Simulation summary

orthorhombic CsTmZnTe$_3$ (Cmcm), Li atom occupying a Zn lattice site (LiZn), at the chemical potential limit most favorable to the defect; r2SCAN+rVV10 with HSE06 band edges; midgap formation energy: -0.46 eV
cubic ordered Mg$_{0.75}$Hg$_{0.25}$Te (P$\bar{4}$3m), vacant Mg site (VMg); r2SCAN+rVV10 with HSE06 band edges (remark: further charges may be stable); 0–0 transition energy for electron capture starting from charge state -1: 0.91 eV; relaxation energy E$_{rel}$ (electron capture, initial charge -1): 0.53 eV; ⟨ħω⟩ (e⁻ capture, initial q = -1): 17 meV; lower bound to the Huang-Rhys S factor for electron capture at a centre in charge state -1: 31.0; configuration-coordinate crossing-point barrier for electron capture by the -1 charge state: 0.07 eV
tetragonal FePd$_2$ (I4/mmm), Ta at infinite dilution; DFT-r2SCAN (remark: it replaces Fe); dissolution energy at saturation: 0.61 eV; volume change: 4.8 Å³ per solute atom; magnetic moment of the solute atom: -0.3 μB
monoclinic CaGeSiO$_5$ (C2/c), Si-on-Ge antisite (SiGe); DD-RSH-CAM; E(1+/2+) - E$_{VBM}$: 0.63 eV; E$_{CBM}$ - E(1+/2+): 7.06 eV; E(0/1+) - E$_{VBM}$: 2.09 eV; E$_{CBM}$ - E(0/1+): 5.60 eV
monoclinic Au$_2$(Se$_2$O$_5$)(SeO$_3$)$_2$ (C2/c), F atom occupying an O lattice site (FO), crystallographic site 8f, atomic coordinates (0.13, 0.05, 0.75); r2SCAN with HSE06 band edges (remark: further charges may be stable); number of unpaired electrons (q = +1): 0.00; number of unpaired electrons (q = 0): 1
tetragonal MgHfN$_2$ (I4$_1$/amd), (100) facet, terminated by MgHfN$_2$ over MgHfN$_2$; DFT-r2SCAN; surface relaxation Δz of the outer Mg atoms (relative to the slab center, outward positive): -0.01 angstrom; surface relaxation Δz of the outer N atoms (relative to the slab center, outward positive): -0.02 angstrom; surface relaxation Δz of the outer Hf atoms (relative to the slab center, outward positive): -0.10 angstrom
monoclinic Ti$_3$TaO$_8$ (P2), (001) facet, terminated by 2 O over Ti and Ta, from the bulk band edges; DFT-HSE06; VBM depth below vacuum: 5.31 eV
orthorhombic GaSbS$_3$ (Pnma), (111) facet, terminated by S over Sb, S and S; r2SCAN+rVV10; γ$_{surf}$: 0.38 J/m2